We ran r2SCAN meta-GGA on Si on B's site next to a vacancy of B in cubic BAs (F-43m) and found that its transition level above valence band (+1/0) is 0.00 eV, its transition level above valence band (0/-1) is 0.58 eV and its transition level above valence band (-1/-2) is 0.91 eV. We ran r2SCAN meta-GGA on the (100) face of β-brass (CuZn) (Pm-3m, no. 221) (terminated by Cu over Zn) and found that its work function is 4.35 eV.